DFT results

Calculations on ordered Sn₀.₂₅Si₀.₂₅Ge₀.₅ in P3m1 (+1.2% uniaxial strain along [1-100]) with PET-MAD-S 1.6 (machine-learned potential) yield a volume of 25.3 Å³/atom.
With DFT-PBE, we obtain for NbRuN₂ in P6̄ (at 6 GPa) a density of states within about 0.4 eV of the Fermi level of 0.610 states/eV per atom.